First-principles data

monoclinic KNaLi2Ti2Cr2Se8 (space group C2/m) by r²SCAN -> maximum site-projected spin moment 3.255 μ_B, excess enthalpy over a mechanical mixture of P2/m NaLiTiCrSe4 and P2/m KLiTiCrSe4 4.390 meV per atom